compound; space group; system; functional; result
cubic MgAgAs; No. 216; no spin; DFT-r2SCAN; formation energy from the elements -0.39 eV atom⁻¹
In7As3Te6; F222; wavelength: 850, thickness: 800, diameter: 10, bias: 2.8, gap: HSE06, bands: hse06; HSE06, with r2SCAN's spin-orbit correction; calculated energy gap of the photodiode's absorbing layer 0.78 eV
monoclinic ordered In0.25Ga0.75N; No. 8; -; r2SCAN's bands fitted to HSE06's (with spin-orbit coupling); SOC-included HSE06 gap of the input bands 2.19 eV
tetragonal ordered Ga0.75Al0.25N; No. 121; -; DFT-HSE06; "HSE06 lattice thermal conductivity in the a direction at 300 K from the phonon BTE 123.08 W m-1 K-1; phononic thermal conductivity κ_ph parallel to the crystallographic b axis at 300 K from the BTE at the HSE06 level 123.08 W m-1 K-1; HSE06 κ_ph(300 K) along the crystallographic c axis from the Peierls–Boltzmann equation 120.81 W m-1 K-1; Λ_50 at 300 K (phonon BTE, HSE06) 388.7 nm; average isotopically pure lattice thermal conductivity at 300 K (BTE, HSE06) 133.32 W m-1 K-1; proportion of heat-carrying phonon scattering due to 4-phonon interactions at 300 K (Peierls-Boltzmann equation, HSE06 hybrid functional) 2.5 %"
trigonal Ga2SnSe3; No. 156; -; r2SCAN+rVV10; calculated Kane energy E_P of the lowest direct interband transition 2.39 eV
monoclinic CaLaO(O2)F; No. 8; -; DFT-r2SCAN; formation energy from the elements -3.15 eV atom⁻¹
GeSi8C9; I-4m2; -; DFT-HSE06; calculated E_g 2.26 eV
monoclinic CeAlBO5; No. 15; -; DFT-r2SCAN; "shear elastic modulus 85.4 GPa; E 224 GPa"
rhombohedral Ca2BN2; No. 166; -; DFT-r2SCAN; formation energy from the elements -1.15 eV atom⁻¹
tetragonal FePt3Be2; No. 123; -; DFT-r2SCAN; "mass density 14.96 g/cm³; energy relative to the most stable decomposition products -5 meV atom⁻¹; cohesive energy E_c 5.53 eV atom⁻¹; total density of states (TDOS) at E_F 0.26 per eV per atom"
NiAs-type PtSb(21-30) surface; -; -; DFT-r2SCAN; work function 4.71 eV
orthorhombic BeCoSbS2; No. 29; -; r2SCAN+rVV10; bulk modulus 112 GPa